DFT results

## Cs4EuAl2Te6 (C2/m, no. 12)
GGA-PBE results
largest site-resolved magnetic moment: 6.89 μB
magnetisation μ_0M: 0.13 T
ferromagnetic stabilization energy relative to the lowest competing magnetic order: 0.0 meV per magnetic atom